LAK on r2SCAN geometries gives an In atom (bonded to 6 O; to 5 O without the defect; 3.91 Å from the defect) at an O vacancy holding one H (charge +1; as H on metal; the missing O was bonded to 2 In and 2 Zn; nearest metals In at 1.9 Å, Zn at 2.0 Å, Zn at 2.4 Å, In at 2.6 Å and Ga at 3.5 Å) in amorphous In-Ga-Zn oxide (In:Ga:Zn = 5:1:3) (remark: such values missed their lab check, which had only other elements; a learned potential made the glass) a quadrupole coupling C_Q of ¹¹⁵In of 390 MHz.
r2SCAN with semicore states predicts that an In atom (bonded to 6 O at 2.11 to 2.36 Å) in amorphous In-Ga oxide (In:Ga = 2:1) (defect-free, quenched sample 7) (remark: such values missed their lab check, which had only other elements; a learned potential made the glass) has a quadrupole coupling C_Q of ¹¹⁵In of 255 MHz.
DFT (r2SCAN) gives an In atom (bonded to 6 O; 3.48 Å from the defect) at an O vacancy holding one H (charge +1; as H on metal; the missing O was bonded to 2 In, 1 Ga and 1 Zn; nearest metals Ga at 1.8 Å, Zn at 2.3 Å, In at 2.6 Å, In at 2.9 Å and In at 3.1 Å) in amorphous multicomponent oxide with In, Ga and Zn cations in a mole ratio of 3:1:1 (remark: such values missed their lab check, which had only other elements; a learned potential made the glass) a quadrupole coupling C_Q of ¹¹⁵In of 298 MHz and a field-gradient asymmetry η of 0.41.
DFT (r2SCAN) predicts that an In atom (bonded to 5 O and 1 H; to 5 O without the defect; 1.96 Å from the defect) at interstitial H (charge -1; as H on metal; nearest metals In at 1.9 Å, In at 2.0 Å, Ga at 2.7 Å, In at 3.1 Å and Zn at 3.2 Å) in amorphous multicomponent oxide with In, Ga and Zn cations in a mole ratio of 2:3:1 (remark: such values missed their lab check, which had only other elements; a learned potential made the glass; usually not the lowest form at this charge; includes a lasting rearrangement of the glass) has a quadrupole coupling C_Q of ¹¹⁵In of 173 MHz and a field-gradient asymmetry η of 0.64.
DFT (r2SCAN) predicts that an In atom (bonded to 5 O; 3.52 Å from the defect) at an O vacancy holding one H (charge -1; as H on metal; the missing O was bonded to 3 In and 1 Zn; nearest metals Zn at 1.7 Å, In at 1.9 Å, In at 2.0 Å, In at 2.4 Å and Ga at 3.7 Å) in amorphous multicomponent oxide with In, Ga and Zn cations in a mole ratio of 2:1:1 (remark: such values missed their lab check, which had only other elements; a learned potential made the glass; it may ionize in a larger cell; metals trap two of the electrons, and in HSE06 such forms are almost never as stable as charge +1; the sign means little, as η is near 1) has a quadrupole coupling C_Q of ¹¹⁵In of -133 MHz and a field-gradient asymmetry η of 1.
DFT (r2SCAN) gives an In atom (neighbours O at 2.06, 2.07, 2.14, 2.19 and 2.23 Å; nearest metal Zn at 3.04 Å; 2.48 Å from the defect) at an O vacancy (charge +2; the missing O was bonded to 3 In; nearest metals In at 2.0 Å, In at 2.5 Å, In at 3.4 Å, In at 3.5 Å and In at 3.7 Å) in amorphous In-Zn oxide (In:Zn = 2:1) (remark: such values missed their lab check, which had only other elements; a learned potential made the glass) a quadrupole coupling C_Q of ¹¹⁵In of 218 MHz and a field-gradient asymmetry η of 0.83.
LAK on r2SCAN geometries gives an In atom (bonded to 6 O at 2.12 to 2.25 Å) in amorphous multicomponent oxide with In, Ga and Zn cations in a mole ratio of 3:2:1 (defect-free, quenched sample 4) (remark: such values missed their lab check, which had only other elements; a learned potential made the glass) a quadrupole coupling C_Q of ¹¹⁵In of -133 MHz.
HSE06 on r2SCAN geometries gives an In atom (with a share of the trapped electrons; neighbours O at 2.13, 2.20, 2.22 and 2.37 Å; nearest metal In at 2.88 Å; 4.44 Å from the defect) at interstitial H (charge -1; as a hydroxyl; nearest metals In at 2.5 Å, Ga at 2.7 Å, In at 2.8 Å, In at 2.8 Å and In at 3.1 Å) in non-crystalline In-Ga oxide of metal composition In:Ga = 3:1 (remark: such values missed their lab check, which had only other elements; a learned potential made the glass; metals trap two of the electrons, and in HSE06 such forms are almost never as stable as charge +1; the sign means little, as η is near 1) a quadrupole coupling C_Q of ¹¹⁵In of 225 MHz and a field-gradient asymmetry η of 0.92.
LAK on r2SCAN geometries predicts that an In atom (bonded to 6 O; to 5 O without the defect; 3.90 Å from the defect) at an O vacancy (charge +2; the missing O was bonded to 3 In and 1 Zn; nearest metals In at 2.3 Å, In at 2.3 Å, In at 2.4 Å, Zn at 2.8 Å and Zn at 3.3 Å) in amorphous multicomponent oxide with In, Ga and Zn cations in a mole ratio of 2:1:3 (remark: such values missed their lab check, which had only other elements; a learned potential made the glass) has a quadrupole coupling C_Q of ¹¹⁵In of -200 MHz.
HSE06 on r2SCAN geometries gives an In atom (with a share of the trapped electrons; neighbours O at 2.15, 2.24, 2.24 and 2.34 Å; nearest metal In at 3.10 Å; 3.28 Å from the defect) at interstitial H (charge -1; as a hydroxyl; nearest metals In at 2.5 Å, In at 2.6 Å, In at 2.6 Å, In at 2.7 Å and In at 3.0 Å) in am-In₂O₃ (remark: such values missed their lab check, which had only other elements; a learned potential made the glass; it may ionize in a larger cell; metals trap two of the electrons, and in HSE06 such forms are almost never as stable as charge +1; includes a lasting rearrangement of the glass) a quadrupole coupling C_Q of ¹¹⁵In of -232 MHz and a field-gradient asymmetry η of 0.35.
DFT (r2SCAN) predicts that an In atom (bonded to 6 O; to 5 O without the defect; 2.69 Å from the defect) at interstitial H (charge -1; as a hydroxyl; nearest metals In at 2.5 Å, In at 2.6 Å, In at 2.7 Å, In at 2.7 Å and In at 3.0 Å) in amorphous multicomponent oxide with In, Ga and Zn cations in a mole ratio of 10:1:1 (remark: such values missed their lab check, which had only other elements; a learned potential made the glass; it may ionize in a larger cell; metals trap two of the electrons, and in HSE06 such forms are almost never as stable as charge +1; includes a lasting rearrangement of the glass) has a quadrupole coupling C_Q of ¹¹⁵In of 231 MHz and a field-gradient asymmetry η of 0.65.
r2SCAN with semicore states predicts that an In atom (bonded to 6 O at 2.08 to 2.29 Å) in amorphous In-Ga-Zn oxide (In:Ga:Zn = 4:1:1) (defect-free, quenched sample 5) (remark: such values missed their lab check, which had only other elements; a learned potential made the glass) has a quadrupole coupling C_Q of ¹¹⁵In of -127 MHz.